Computed values

| compound | space group | functional | result |
|---|---|---|---|
| 900 °C-annealed BAs with a BP content of 15% and beryllium doping of 10^18.65 cm⁻³ (growth conditions: 900 °C, anion share 0.5, 10^−2 bar hydrogen) | - | VASP (PBEsol with hybrid band edges) | log10 of the p-type carrier density in 1/cm³ 18.54; acceptor ionisation energy 0.0522 eV; base-10 logarithm of the equilibrium solubility in cm⁻³ 19.09; supersaturation Δμ -0.211 eV |
| BPSe₂S₂ | #5 | r2SCAN+rVV10 | atomic volume 21 A^3/atom |